Simulation summary

| Compound | Symmetry | Functional | Remark | Result | lab value |
|---|---|---|---|---|---|
| cubic In2O3(110) covered by orthorhombic BaI2(101) | - | r2SCAN+rVV10 | - | work of interfacial separation 0.698 J/m^2; minimum interfacial distance 2.57 Å; potential step due to the interface dipole 0.282 eV | - |
| P42/mnm MgF2(101) on C2/c CaAl4O7(100) | - | r2SCAN+rVV10 with HSE06 band edges | - | Ev(film) - Ev(substrate) -2.35 eV; Ec(film) - Ec(substrate) 1.40 eV | - |
| interface of Zn0.5625Mg0.4375S0.5Se0.5 with Ge, coherently strained to (110)-oriented GaAs | - | HSE06+SOC | - | Ev(first layer) - Ev(second layer) -2.23 eV; theoretical energy gap of the first layer 3.12 eV; theoretical energy gap of the second layer 0.711 eV | - |
| zircon-type NbBO4(100) covered by α-Al(110) | - | r2SCAN+rVV10 | this method failed a lab check: work of separation | work of interfacial separation 1.57 J/m^2 | - |
| NiSi2/GaAs(110) Schottky junction | - | r2SCAN | - | interfacial energy 0.930 J/m^2 | - |
| alpha-Ta5Si3 | I4/mcm | r2SCAN | - | theoretical Eg 0.00 eV | band gap = 0 eV (metallic, no gap) |
| Pm-3m TbHg(111) on P63/mmc LiNbO2(0001) | - | r2SCAN+rVV10 | this method failed a lab check: work of separation | work of interfacial separation 1.80 J/m^2 | - |
| monoclinic CuAl(001) contact on cubic KMgF3(100) | - | r2SCAN+rVV10 with HSE06 band edges | this method failed a lab check: a barrier's change between two metals on one substrate | n-type Schottky barrier 3.66 eV; p-type Schottky barrier 6.14 eV | - |
| Cu/Ge(111) Schottky junction | - | r2SCAN with HSE06 band edges | this method failed a lab check: a barrier's change between two contacts on one III–V crystal; this method failed a lab check: a barrier's change between two nitrides or other such compounds on Si or Ge | n-type Schottky barrier 0.564 eV; p-type Schottky barrier 0.0882 eV | Cu on Ge: Schottky barrier for electrons = 0.48 eV (300 K) |
| monoclinic Al2O3(100) covered by cubic TlBr(100) | - | r2SCAN+rVV10 | - | work of interfacial separation 0.295 J/m^2; minimum interfacial distance 3.25 Å; potential step due to the interface dipole 0.0991 eV | - |
| Immm Ti3B4(001) on Fm-3m NaF(100) | - | r2SCAN+rVV10 | - | minimum interfacial distance 1.92 Å; potential step due to the interface dipole 2.98 eV | - |
| Pnma MoO3(100) on C2/c VS4(11-1) | - | r2SCAN+rVV10 | - | work of interfacial separation 0.218 J/m^2; minimum interfacial distance 2.85 Å; potential step due to the interface dipole 1.46 eV | - |